DFT results

| Crystal | Symmetry | Case | Theory | Remark | Result |
|---|---|---|---|---|---|
| trigonal Mg6Cu2Pd | No. 164 | - | r2SCAN+SOC | - | D(E) averaged from about 0.2 eV below to about 0.2 eV above E_F 0.293 states/eV per atom |
| Fe2RuGa3 | P4/mmm | - | HSE | doubtful: it relaxed to a cell whose proportions differ from the given one's by over 8% | D(E) averaged from about 0.2 eV below to about 0.2 eV above E_F 0.321 states/eV per atom; spin polarization around the Fermi energy -34.30 %; highest spin magnetic moment among all atomic sites 2.938 Bohr magnetons |
| tetragonal Ru2IrNi2Al5 | No. 99 | -3% uniaxial strain along [100] | r2SCAN-L | - | D(E) averaged from about 0.2 eV below to about 0.2 eV above E_F 0.434 states/eV per atom |
| CsF2 | I4/mmm | +3.6% shear strain between [110] and [001] | HSE | - | D(E) averaged from about 0.2 eV below to about 0.2 eV above E_F 0.401 states/eV per atom; mean magnitude of the group velocity on the Fermi surface 5.765 10⁵ m/s; strain energy 0.714 meV per atom; shearing stress (τ) 0.291 GPa |